Calculated properties

r2SCAN+rVV10 gives γ-In2Se3 a shear modulus of 14 GPa and a modulus of elasticity of 35 GPa.
r2SCAN predicts that NiPd3Se (No. 4) has a shear modulus of 33 GPa and a modulus of elasticity of 92 GPa.
r2SCAN+U gives VSb2O6 (No. 162) a shear modulus of 77 GPa and a modulus of elasticity of 195 GPa.
r2SCAN gives CaY4Zn5 (No. 123) a shear modulus of 35 GPa and a modulus of elasticity of 88 GPa.
r2SCAN+rVV10 gives Be2(BO3)(NO3) (No. 40) a shear modulus of 30.5 GPa and a modulus of elasticity of 82.3 GPa.
r2SCAN+U predicts that Gd2NiMnO6 (P21/c) has a shear modulus of 88 GPa and a modulus of elasticity of 228 GPa.
r2SCAN gives TiV2C2 (No. 71) a shear modulus of 149 GPa and a modulus of elasticity of 363 GPa.
r2SCAN gives MnFe2B2 (No. 65) a shear modulus of 158 GPa and a modulus of elasticity of 383 GPa.
r2SCAN gives Hf2Ta4W7 (No. 166) a shear modulus of 86 GPa and a modulus of elasticity of 230 GPa.
r2SCAN gives BiCr2O5 (No. 19) a shear modulus of 65 GPa and a modulus of elasticity of 160 GPa.
r2SCAN predicts that Mn3GeC (Cmcm) has a shear modulus of 83 GPa and a modulus of elasticity of 205 GPa.
r2SCAN gives Ti3Rh2 (No. 139) a shear modulus of 60 GPa and a modulus of elasticity of 161 GPa.
r2SCAN+rVV10 predicts that Cr2Te2S (Pbcn) has a shear modulus of 47 GPa and a modulus of elasticity of 117 GPa.
r2SCAN predicts that Ag3GaI6 (No. 5) has a shear modulus of 5 GPa and a modulus of elasticity of 12 GPa.
r2SCAN gives Ba2Sn2Te (No. 139) a shear modulus of 14 GPa and a modulus of elasticity of 36 GPa.
r2SCAN gives RuB (No. 194) a shear modulus of 221 GPa and a modulus of elasticity of 539 GPa.